{"formula": "SrGa2Se2Te2", "sg": "Cccm", "xc": "r²SCAN+SOC", "me* [mₑ]": 0.34}
{"formula": "ordered Al0.5Ga0.5Te", "sg": "Cm", "xc": "r²SCAN+D3(BJ)", "mean Ga–neighbor distance (4 nearest neighbors) [Å]": 2.633, "mean Al–neighbor distance (4 nearest neighbors) [Å]": 2.609}
{"formula": "NaHg2GaTe4", "sg": "I-42m", "xc": "r2SCAN", "frequency of the lowest Γ-point optical mode (negative values denote imaginary frequencies) [cm-1]": 16.32}
{"formula": "Al2NiSi", "sg": "P63/mmc", "xc": "LDA", "calculated band-gap energy [eV]": 0.00}
{"formula": "AgBO2", "sg": "I-42d", "xc": "PBEsol", "calculated smallest direct gap [eV]": 1.588}
{"formula": "Cd2GeSiAs4", "sg": "I-42m", "xc": "MACE-MPA-0 (machine-learned potential)", "atomic volume [A^3/atom]": 25.8}
{"formula": "TlSnI3", "sg": "R-3", "xc": "rVV10", "elastic stiffness constant C13 [GPa]": 16.38, "elastic stiffness constant C33 [GPa]": 16.71, "elastic stiffness constant C44 [GPa]": 3.06, "polycrystalline Poisson's ratio ν (Hill average)": 0.457, "longitudinal sound speed in the polycrystalline material [km s⁻¹]": 1.922, "vt (polycrystal) [km s⁻¹]": 0.542}
{"formula": "Ga6N5P", "sg": "P31m", "xc": "PBEsol", "vt (polycrystal) [km s⁻¹]": 3.998, "ΘD (elastic) [K]": 569.0}